## Cu₃Sn (P6̄m2, no. 187), using the Au₃Sn cell parameters
LDA results
D(E) averaged from about 0.2 eV below to about 0.2 eV above E_F: 0.368 states/eV per atom

## Sc₅Al₂N₇ (C2/m, no. 12), biaxially strained by -1% in the (001) plane
PET-OMat-S (machine-learned potential) results
strain-induced change in total energy: 3.086 meV per atom
mean in-plane stress σ_∥ (positive = tensile): -4.673 GPa

## Ti3P-type Ta₃Si
r2SCAN results
volume: 16.8 Å3/atom

## Pd₂GeSi (Pmn2₁, no. 31)
PBEsol results
D_calc: 8.574 g/cm3
avg. NN distance r_NN: 2.466 Å
unit cell dimension a: 3.435 Å
b: 5.729 Å
c: 6.171 Å
mean bond length between the Pd site and its 10 nearest neighbours: 2.693 Å